| Compound | Space group | System | Theory | Remark | Result |
|---|---|---|---|---|---|
| 2H-aluminum phosphide | - | - | DFT (PBE) | without LO-TO splitting | top zone-centre optical mode 427 cm-1 |
| orthorhombic HfTi₄C₂N₃ | Imm2, No. 44 | - | PET-OMat-S (machine-learned potential) | - | lowest optical phonon frequency at Γ (imaginary shown as negative) 133.0 cm-1 |
| orthorhombic SnSi₅ | Imm2, No. 44 | at a pressure of 1.5 GPa | DFT (PBE) | - | theoretical energy gap 0.29 eV |
| Ga3ScO6 | R-3 | - | DFT (PBEsol) | - | V/N 10.2 A^3/atom |
| monoclinic titanium aluminide (TiAl) | C2/m, No. 12 | - | DFT (PBEsol) | - | V/N 15.8 A^3/atom |
| hexagonal ordered W₀.₇₅Mo₀.₂₅S₂ | P6̄m2, No. 187 | - | PET-MAD-S 1.6+D3(BJ) (machine-learned potential) | - | V/N 17.9 A^3/atom |
| tetragonal Li₄CuF₅ | I4/mmm, No. 139 | - | DFT (PBEsol) | doubtful | c-axis lattice parameter 21.64 angstrom |
| rhombohedral ZnAuAlO₄ | R3m, No. 160 | at a pressure of 16 GPa | DFT (PBEsol) | - | volumetric change -7.210 % |
| hexagonal Zr₃Mo₄Mn₆B | P6₃/mmc, No. 194 | - | DFT (PBE) | - | V/N 15.6 A^3/atom |
| trigonal HfNbAlC | P3̄m1, No. 164 | +3% uniaxial deformation along [0001] | DFT (PBE) | - | V/N 16.0 A^3/atom |
| tetragonal Sn₂PbSi₅ | P4̄2m, No. 111 | - | r2SCAN meta-GGA | doubtful: differences from other cells or methods may come from unequal k-meshes, smearings or other settings | elastic stiffness coefficient c44 54.41 GPa |
| trigonal Ca₃Zn₆As₃BiP₂ | P31m, No. 157 | -1.6% uniaxial deformation along [112̄0] | PET-OMAD-S+D3(BJ) (machine-learned potential) | - | V/N 19.6 A^3/atom |